First-principles data

compound & system & functional & remark & d_int (last cation plane of the film to first plane of the electrode) [Å] & interface-plane rumpling on the electrode side [Å] & σ_Bader (electrode half next to the interface) [e/nm²] & average net Bader charge of the outermost O in the film [e] & maximum O–cation rumpling at the film's termination (positive for O outward) [Å] \\
\hline
short-circuited V/BaTiO3/V heterostructure (tetragonal P4mm film, all layers (001)-oriented) & 16 cation planes thick, ending in TiO2 below and BaO above, bcc V strained to fit the film, abrupt single-domain model, polarized away from the top interface, reached by spontaneous reversal from the opposite polarity, at the interface that the polarization points away from & r²SCAN+rVV10 & not checked against measurements; the electrode is strained by up to 5.9% & 2.64 & 0.55 & 2.19 & -1.30 & 0.56 \\